- reaction Rh(cod)(Cp)* → Rh(cyclo[CCHCHCHCH])(cod)* + H* on Rh(211) precovered with 7.9 NH per nm², 1.78 nm² cell, cod: 1,5-cyclooctadiene: r2SCAN+rVV10//rev-vdW-DF2 (remark: the same calculation in rev-vdW-DF2 missed its lab check on clean surfaces' barriers; the slab's lower magnetic state isn't used; it binds differently on the clean surface) ΔE_TS relative to the clean surface (gas-phase reference for both) 3.03 eV
- elementary step SiH₃N(CH₃)₂* → N(CH₃)₂* + SiH₃* over the Si termination of TaSi₂(10-12) in the presence of preadsorbed tantalum (17.7 atoms/nm²), 1.53 nm² cell: optB88-vdW//rev-vdW-DF2 (remark: the same calculation in rev-vdW-DF2 missed its lab check on clean surfaces' barriers; the layer has a lower arrangement that the search missed; the clean surface's value is doubtful; further bonds break past the saddle) ΔE_TS relative to the clean surface (gas-phase reference for both) -2.13 eV
- reaction Si₃H₈* + Cl* → SiH₃SiH₂SiH₂* + HCl* on Si-terminated tetragonal WSi₂(112) precovered with 8.0 Cl per nm², 1.24 nm² cell: rev-vdW-DF2 (remark: this method missed its lab check on clean surfaces' barriers; the layer has a lower arrangement that the search missed; the barrier may be too high, as the path starts above the reactants' lowest state; the surface itself rearranges; the layer rearranges into a higher form than its reference, and a lower one may exist; may include a further rebuilding of the surface) ΔE_TS relative to the clean surface (gas-phase reference for both) 1.48 eV
- reaction Al(C₂H₅)₃* → Al(C₂H₅)₂* + C₂H₅* on Al-terminated Al₃Ta(110) precovered with 2.9 N(CH₃)₂ per nm², 1.4 nm² cell: rev-vdW-DF2 (remark: this method missed its lab check on clean surfaces' barriers; the layer rearranges into a higher form than its reference, and a lower one may exist; it binds differently on the clean surface; the clean surface's value is doubtful) ΔE_TS relative to the clean surface (gas-phase reference for both) 0.87 eV
- reaction MoH2Cp2* → MoH2(Cp)* + (Cp)* on Si-terminated tetragonal MoSi2(112) precovered with 6.1 Cl per nm², 1.65 nm² cell: RPBE//rev-vdW-DF2 (remark: the surface itself rearranges; the layer rearranges into a higher form than its reference, and a lower one may exist; the search may have missed a lower arrangement of the layer; may include a further rebuilding of the surface; DFT didn't follow the whole path; it binds differently on the clean surface; the clean surface's value is doubtful) ΔE_TS relative to the clean surface (gas-phase reference for both) 3.36 eV
- Mo(CH₂CHCHCH₂)₃* dissociation to Mo(CH₂CHCHCH₂)₂(CH₂CHCHCH)* + H* on NH/Mo(110) with 9.1 NH species/nm², 1.75 nm² cell: RPBE//rev-vdW-DF2 (remark: the layer has a lower arrangement that the search missed; the barrier may be too low, as DFT didn't follow the whole path; it binds differently on the clean surface) ΔE_TS relative to the clean surface (gas-phase reference for both) 5.13 eV
- cleavage of Al(CH₃)₂Cl* into Al(CH₃)₂* + Cl* on an Al₃Ti(110) slab terminated by Al and pre-covered by 3.6 CH₃CH(CH₃)O per nm², 1.4 nm² cell: optB88-vdW//rev-vdW-DF2 (remark: the same calculation in rev-vdW-DF2 missed its lab check on clean surfaces' barriers; the saddle has no imaginary mode on a rigid slab; the layer rearranges into a higher form than its reference, and a lower one may exist; it binds differently on the clean surface; the clean surface's value is doubtful) ΔE_TS relative to the clean surface (gas-phase reference for both) 0.43 eV
- the reaction HCHO* → HCO* + H* on Ru(0001) precovered with 1.9 (Cp) per nm², 1.59 nm² cell: optB88-vdW//rev-vdW-DF2 (remark: the same calculation in rev-vdW-DF2 missed its lab check on clean surfaces' barriers; a reactant or product has no intact minimum; the clean surface's cell may differ in width) ΔE_TS relative to the clean surface (gas-phase reference for both) -0.03 eV
- CH₃CH(CH₃)OH(ads) → CH₃C(CH₃)OH(ads) + H(ads) on MeCp-covered Ir(111) (1.9 MeCp/nm²), 1.61 nm² cell: optB88-vdW//rev-vdW-DF2 (remark: the same calculation in rev-vdW-DF2 missed its lab check on clean surfaces' barriers; it binds differently on the clean surface; the clean surface's cell may differ in width) ΔE_TS relative to the clean surface (gas-phase reference for both) 0.08 eV
- the reaction ScCp2Cl* → Sc(cyclo[CCHCHCHCH])CpCl* + H* on Al/Sc-terminated Al3Sc(111) precovered with 2.5 (Cp) per nm², 2.03 nm² cell: optB88-vdW//rev-vdW-DF2 (remark: the same calculation in rev-vdW-DF2 missed its lab check on clean surfaces' barriers; the surface itself rearranges) ΔE_TS relative to the clean surface (gas-phase reference for both) 0.81 eV
- the reaction SiH2Cl2* → SiH2Cl* + Cl* on Ni/Si-terminated NiSi(111) precovered with 6.9 Cl per nm², 1.16 nm² cell: r2SCAN+rVV10//rev-vdW-DF2 (remark: the same calculation in rev-vdW-DF2 missed its lab check on clean surfaces' barriers; the clean surface's value is doubtful; it binds differently on the clean surface) ΔE_TS relative to the clean surface (gas-phase reference for both) 0.95 eV
- reaction SiCl* + H* → HCl* + Si* on Ni-terminated δ-Ni2Si(100) (axes b < a < c) precovered with 15.3 Si per nm², 1.05 nm² cell: optB88-vdW//rev-vdW-DF2 (remark: the same calculation in rev-vdW-DF2 missed its lab check on clean surfaces' barriers; the barrier may be too high, as the path starts above the reactants' lowest state; it binds differently on the clean surface) ΔE_TS relative to the clean surface (gas-phase reference for both) 0.90 eV
- SiH₂I₂(ads) → SiH₂I(ads) + I(ads) on Mo₃Si(110) (Si termination, F precoverage 14.8 nm⁻²), 1.35 nm² cell: optB88-vdW//rev-vdW-DF2 (remark: the same calculation in rev-vdW-DF2 missed its lab check on clean surfaces' barriers; the layer has a lower arrangement that the search missed; the surface itself rearranges; counts from the reactant's rearranged layer; the top may be too high, as its layer is in a higher form than the reactant's; may include a further rebuilding of the surface; only an estimate, as no saddle converged; it binds differently on the clean surface) ΔE_TS relative to the clean surface (gas-phase reference for both) 3.60 eV
- transfer of one chlorine atom from AlCl₃* to the surface, leaving AlCl₂*, on IrAl(110) (Al/Ir-terminated, 2.9 preadsorbed PF₃/nm²), 1.02 nm² cell: RPBE//rev-vdW-DF2 (remark: the clean surface's value is doubtful) ΔE_TS relative to the clean surface (gas-phase reference for both) 0.49 eV
- Rh(CH₂CHCH₂)(CO)₂* dissociation to Rh(CH₂CHCH₂)(CO)* and CO* on Al–Rh-terminated RhAl(110) with an adlayer of 15.8 Al atoms nm⁻², 1.01 nm² cell: rev-vdW-DF2 (remark: this method missed its lab check on clean surfaces' barriers; the surface itself rearranges; it binds differently on the clean surface) ΔE_TS relative to the clean surface (gas-phase reference for both) 1.19 eV
- surface reaction SiH₄* → SiH₃* + H* on CsCl-type RuSi (110), Ru/Si-terminated, carrying 8.2 Cl per nm² beforehand, 0.97 nm² cell: rev-vdW-DF2 (remark: this method missed its lab check on clean surfaces' barriers; the layer has a lower arrangement that the search missed; the surface itself rearranges; the layer rearranges into a higher form than its reference, and a lower one may exist; the search may have missed a lower arrangement of the layer) ΔE_TS relative to the clean surface (gas-phase reference for both) 0.88 eV
- the reaction CoH(PF3)4* → Co(PF3)4* + H* on Co/Si-terminated CoSi(100) precovered with 2.6 PF3 per nm², 1.56 nm² cell: RPBE//rev-vdW-DF2 (remark: the clean surface's value is doubtful) ΔE_TS relative to the clean surface (gas-phase reference for both) 0.74 eV
- reaction Ti(N(CH3)2)3(Cp)* → Ti(N(CH3)2)2(Cp)* + N(CH3)2* on Si-terminated C54-TiSi2(111) precovered with 2.8 (Cp) per nm², 1.82 nm² cell: r2SCAN+rVV10//rev-vdW-DF2 (remark: the same calculation in rev-vdW-DF2 missed its lab check on clean surfaces' barriers; it binds differently on the clean surface) ΔE_TS relative to the clean surface (gas-phase reference for both) 1.15 eV
- the reaction IrF6* → IrF5* + F* on Si-terminated IrSi(011) (axes b < a < c) precovered with 7.6 I per nm², 1.57 nm² cell: r2SCAN+rVV10//rev-vdW-DF2 (remark: the same calculation in rev-vdW-DF2 missed its lab check on clean surfaces' barriers; the layer rearranges into a higher form than its reference, and a lower one may exist; the clean surface's value is doubtful) ΔE_TS relative to the clean surface (gas-phase reference for both) 2.02 eV
- hydrogen transfer to the surface (N(CH₃)₂* → CH₃NCH₂* + H*) on θ-CuAl₂(001) with Al termination and an initial O adatom density of 13.7 nm⁻², 1.46 nm² cell: RPBE//rev-vdW-DF2 (remark: the layer has a lower arrangement that the search missed; the barrier may be too high, as the path starts above the reactants' lowest state; the surface itself rearranges; counts from the reactant's rearranged layer; the top may be too high, as its layer is in a higher form than the reactant's; may include a further rebuilding of the surface) ΔE_TS relative to the clean surface (gas-phase reference for both) 0.39 eV
- Si₃H₈* → SiH₃SiH₂SiH₂* + H* elementary reaction on Si-terminated PtSi ((011) facet, axes b < a < c) with an Si precoverage of 15.8 per nm², 1.58 nm² cell: rev-vdW-DF2 (remark: this method missed its lab check on clean surfaces' barriers; the search may have missed a lower arrangement of the layer; the clean surface was searched harder than the layer) ΔE_TS relative to the clean surface (gas-phase reference for both) 0.35 eV
- reaction Ru(Me-amd)2(CO)2* → Ru(Me-amd)2(CO)* + CO* on Al-terminated RuAl(100) precovered with 14.9 Al per nm², 1.61 nm² cell, Me-amd: N,N'-dimethylacetamidinate: rev-vdW-DF2 (remark: this method missed its lab check on clean surfaces' barriers; the saddle has no imaginary mode on a rigid slab; the surface itself rearranges; the layer is metastable; an earlier saddle may be higher; it binds differently on the clean surface) ΔE_TS relative to the clean surface (gas-phase reference for both) -0.12 eV
- reaction Ti(N(CH3)2)2Cl2* → Ti(N(CH3)2)2Cl* + Cl* on Al-terminated γ-TiAl(110) precovered with 7.3 CH3 per nm², 1.37 nm² cell: r2SCAN+rVV10//rev-vdW-DF2 (remark: the same calculation in rev-vdW-DF2 missed its lab check on clean surfaces' barriers; the barrier may be far too high, as the path may not begin at the reactant's lowest pose; the surface itself rearranges; counts from the reactant's rearranged layer; the slab's lower magnetic state isn't used; it binds differently on the clean surface) ΔE_TS relative to the clean surface (gas-phase reference for both) 1.85 eV
- loss of CH₂CHCH₂ from adsorbed Ni(CH₂CHCH₂)₂, giving Ni(CH₂CHCH₂)* and CH₂CHCH₂*, on Si-terminated NiSi₂(111) already carrying 5.2 CH₂CHCH₂ per nm², 1.15 nm² cell: RPBE//rev-vdW-DF2 (remark: the layer has a lower arrangement that the search missed; the layer rearranges into a higher form than its reference, and a lower one may exist; the search may have missed a lower arrangement of the layer; it binds differently on the clean surface) ΔE_TS relative to the clean surface (gas-phase reference for both) 3.70 eV